DFT results

hybrid DFT (HSE06) predicts that a Ta interstitial (Taᵢ) in 4H-silicon carbide (P6₃mc) (4H polytype, charge +2, spin 1/2, about Cs symmetry, nucleus: C with 4 Si at 1.86 to 2.06 Å and 1 Ta at 2.19 Å, 2.19 Å from the atom with the most spin, mean of 2 alike) has an A_iso(¹³C) of 0.54 MHz, a dipolar ¹³C hyperfine coupling constant T (A∥ = a_iso + 2T) of 5.30 MHz, a spin density integrated over the atom's Voronoi cell of 0.060 electrons, a site-projected net spin of s character (PAW sphere) of 0.001 electrons and an integrated p spin density inside the atomic PAW sphere of 0.026 electrons.
DD-PBE0 on HSE06 geometries gives Ir on C's site in C (Fd-3m) (charge 0, spin 1/2, about C3v symmetry, nucleus: C with 4 C at 1.51 to 1.55 Å, 3.83 Å from the atom with the most spin, mean of 3 alike) an A_iso(¹³C) of 35.8 MHz, a dipolar ¹³C hyperfine coupling constant T (A∥ = a_iso + 2T) of 2.77 MHz and a spin density integrated over the atom's Voronoi cell of 0.025 electrons.